Compound & Symmetry & Functional & Remark & Result \\
\hline
CFeN2 & #166 & DFT (PBE) & - & largest local moment 3.20 μB; μ0M 0.00 T; abs(P(EF)) 0.0 %; energy advantage of parallel spin alignment over the best alternative arrangement -150 meV per magnetic atom \\
Ca2CrReO6 & R-3 & r2SCAN+rVV10 & - & largest local moment 2.20 μB; μ0M 0.10 T; abs(P(EF)) 100 %; energy advantage of parallel spin alignment over the best alternative arrangement -169.1 meV per magnetic atom \\
Eu2S4Sn & #40 & DFT (PBE) & - & largest local moment 6.77 μB; μ0M 0.88 T; energy advantage of parallel spin alignment over the best alternative arrangement 1 meV per magnetic atom \\
F5FePd & #2 & r2SCAN+U & - & largest local moment 3.97 μB; μ0M 0.39 T \\
CoI6 & #88 & r2SCAN+U+rVV10 & - & largest local moment 2.55 μB; μ0M 0.00 T; energy advantage of parallel spin alignment over the best alternative arrangement -4 meV per magnetic atom \\
B2Co4Ni3Tm3 & #160 & DFT (PBE) & 4f moments left out & largest local moment 0.45 μB; μ0M 0.06 T; abs(P(EF)) 46 %; energy advantage of parallel spin alignment over the best alternative arrangement 2.9 meV per magnetic atom \\
Co7Ni & #187 & DFT (r2SCAN) & - & largest local moment 1.93 μB; μ0M 1.80 T; abs(P(EF)) 66 %; energy advantage of parallel spin alignment over the best alternative arrangement 141 meV per magnetic atom \\
RbFe2F7 & Pmc21 & r2SCAN+U & - & largest local moment 4.03 μB; μ0M 0.00 T; energy advantage of parallel spin alignment over the best alternative arrangement -109 meV per magnetic atom \\
Cu2Na3O12P3 & #15 & DFT (r2SCAN) & - & largest local moment 1.04 μB; μ0M 0.00 T; energy advantage of parallel spin alignment over the best alternative arrangement -70 meV per magnetic atom \\
F6FePb & #148 & r2SCAN+U & - & largest local moment 4.02 μB; μ0M 0.39 T; abs(P(EF)) 39 %; energy advantage of parallel spin alignment over the best alternative arrangement 82 meV per magnetic atom \\
BRe3Si2V3 & #189 & DFT (r2SCAN) & - & largest local moment 0.24 μB; μ0M 0.06 T; abs(P(EF)) 43 %; energy advantage of parallel spin alignment over the best alternative arrangement 1.7 meV per magnetic atom \\
AsLiMn2N & #123 & DFT (r2SCAN) & - & largest local moment 3.42 μB; μ0M 0.00 T; abs(P(EF)) 0.0 %; energy advantage of parallel spin alignment over the best alternative arrangement -226 meV per magnetic atom \\
Ni3Fe2O6 & C2/m & r2SCAN+U & - & largest local moment 3.97 μB; μ0M 0.43 T; energy advantage of parallel spin alignment over the best alternative arrangement -113 meV per magnetic atom \\
ClEu2H3S3 & #6 & DFT (r2SCAN) & - & largest local moment 6.85 μB; μ0M 0.86 T; energy advantage of parallel spin alignment over the best alternative arrangement 1 meV per magnetic atom \\
TiMnH4 & I41/amd & DFT (PBEsol) & - & largest local moment 1.34 μB; μ0M 0.00 T; abs(P(EF)) 0.0 %; energy advantage of parallel spin alignment over the best alternative arrangement -36 meV per magnetic atom \\
CoK2O6Se2 & #166 & r2SCAN+U & - & largest local moment 2.65 μB; μ0M 0.00 T; energy advantage of parallel spin alignment over the best alternative arrangement -5 meV per magnetic atom \\
Ca3FeO6Sn & #167 & r2SCAN+U & the magnetic order is undecided & largest local moment 3.50 μB; μ0M 0.00 T; energy advantage of parallel spin alignment over the best alternative arrangement -1 meV per magnetic atom \\
K3MnS4 & #174 & r2SCAN+rVV10 & - & largest local moment 2.96 μB; μ0M 0.00 T; energy advantage of parallel spin alignment over the best alternative arrangement -60 meV per magnetic atom \\
CuMn2F6 & C2/m & DFT (r2SCAN) & - & largest local moment 4.11 μB; μ0M 0.96 T \\
B2Fe5O10 & #1 & r2SCAN+U & - & largest local moment 3.92 μB; μ0M 0.22 T; energy advantage of parallel spin alignment over the best alternative arrangement -181.8 meV per magnetic atom \\
F9Fr3Mn2 & #5 & r2SCAN+U+rVV10 & the magnetic order is undecided & largest local moment 3.21 μB; μ0M 0.36 T; energy advantage of parallel spin alignment over the best alternative arrangement 0.0 meV per magnetic atom \\
CCoMn2Zn & #123 & DFT (r2SCAN) & - & largest local moment 3.05 μB; μ0M 1.55 T; abs(P(EF)) 41 %; energy advantage of parallel spin alignment over the best alternative arrangement 31 meV per magnetic atom \\
Cl10Cr3Rb4 & #2 & r2SCAN+U+rVV10 & the magnetic order is undecided & largest local moment 3.45 μB; μ0M 0.10 T; energy advantage of parallel spin alignment over the best alternative arrangement -2 meV per magnetic atom \\
Gd2LiO6Ru & #14 & DFT (r2SCAN) & - & largest local moment 6.85 μB; μ0M 0.00 T; energy advantage of parallel spin alignment over the best alternative arrangement -14 meV per magnetic atom \\